Within transition-state theory on optB88-vdW//r2SCAN+rVV10, tricarbonyl(trimethylenemethane)ruthenium adsorbed on a full inhibitor layer of (dimethylamino)trimethylsilane (bound by SiMe3(NMe2) → SiC5H14N* + ½ H2; 2.0 per nm²), less one molecule per cell, on bare Rh(111) (0.99 nm² cell, gas at 10 Pa) (remark: not checked against measurements; crowded by its periodic images; its electronic state is in doubt; r2SCAN+rVV10's magnetism here may be an artefact; the inhibitors move aside, over an unknown barrier; with estimated vibrations) is found to have a lg θeq for molecular adsorption at 250 °C, with no reactions considered of 0.0.
Within r2SCAN+rVV10, the reaction O-[C2H6ClSi]* + Hf(NMe2)4 → O-Hf(NMe2)3* + [C2H6ClSi]NMe2 (Hf(NMe2)4 = tetrakis(dimethylamido)hafnium) at a full inhibitor layer of dichlorodimethylsilane (bound by SiMe2Cl2 + H* → SiC2H6Cl* + HCl; 3.3 per nm²), less one molecule per cell, on amorphous HfO2 with 6.7 OH per nm² (1.19 nm² cell) (remark: an unconfirmed saddle; one patch of a glass that a learned potential made) is found to have a r‡(Si–N) for the reacting atoms of 1.78 angstrom, a r‡(Hf–O) for the reacting atoms of 2.10 angstrom, a r‡(Si–O) for the reacting atoms of 2.45 angstrom and a r‡(Hf–N) for the reacting atoms of 2.60 angstrom.
Within transition-state theory on rev-vdW-DF2//r2SCAN+rVV10, the reaction C2H5O* → C2H5* + O* at a full inhibitor layer of ethanol (bound by EtOH → C2H5O* + ½ H2; 6.7 per nm²) on clean (100) surface of TiN (1.78 nm² cell) (remark: r2SCAN+rVV10 missed its lab check on layers' densities and losses; the product can fall back, so it assumes a further step that takes 1 s; the products may lie far above their lowest places; with estimated vibrations) is found to have a log10(r_net / s⁻¹) per site at 150 °C, competing reactions neglected of -10.0, a log10(r_net / s⁻¹) per site at 250 °C, competing reactions neglected of -7.9, a log10(r_net / s⁻¹) per site at 350 °C, competing reactions neglected of -6.6 and a log10(r_net / s⁻¹) per site at 450 °C, competing reactions neglected of -5.6.
(2,4-dimethylpentadienyl)(ethylcyclopentadienyl)ruthenium adsorbed on a full inhibitor layer of acetylacetone (enol) (bound by Hacac → C5H7O2* + ½ H2; 2.7 per nm²), less one molecule per cell, on bare Cu(111) (1.48 nm² cell, gas at 10 Pa) was studied in transition-state theory on r2SCAN+rVV10 (remark: not checked against measurements; with estimated vibrations), where its lg θeq for molecular adsorption at 250 °C, with no reactions considered equals -4.8.